Computed values

We ran r2SCAN on the (001) surface of Zr2FeNiIr2Al2 (P-4m2) (ending in half a plane of NiIr over ZrAl) and found that its out-of-plane displacement of outer nickel atoms (positive away from the slab centre) is -0.29 Å and its out-of-plane displacement of outer iridium atoms (positive away from the slab centre) is -0.25 Å.

We ran r²SCAN+rVV10 on the (011) surface of CsGdSiS4 (P212121) (ending in half a plane of S over half a plane of Gd, S, Si, half a plane of S and S) and found that its out-of-plane displacement of outer sulfur atoms (positive away from the slab centre) is -0.11 Å.

When a (101) slab of Fe3O4 (Imma) (terminated by a half layer of Fe, with Fe and 4 O beneath) is calculated with r2SCAN, the out-of-plane displacement of outer iron atoms (positive away from the slab centre) is -0.28 Å.

When a (001) slab of LaIr2Ga2 (I4/mmm) (terminated by a half layer of La, with Ga beneath) is calculated with r2SCAN, the out-of-plane displacement of outer lanthanum atoms (positive away from the slab centre) is -0.48 Å.

We ran r²SCAN+rVV10 on a (100) slab of CrSbSe3 (Pnma) (Sb-terminated, with Se, Se, Cr and 2 Se beneath) and found that its out-of-plane displacement of outer antimony atoms (positive away from the slab centre) is -0.04 Å.

We ran r²SCAN+rVV10 on a (011) slab of C5H6O6U (P2_1/c) (terminated by a half layer of O, with H beneath) and found that its out-of-plane displacement of outer oxygen atoms (positive away from the slab centre) is 0.07 Å.

When the (01-12) surface of TlYTe2 (R-3m) (ending in Te over TlY) is calculated with r²SCAN+rVV10, the out-of-plane displacement of outer tellurium atoms (positive away from the slab centre) is 0.00 Å.

When a (001) slab of ordered CdTe0.5S0.5 (I-42d) (terminated by a half layer of Cd, with TeS beneath) is calculated with r²SCAN+rVV10, the out-of-plane displacement of outer cadmium atoms (positive away from the slab centre) is -1.33 Å.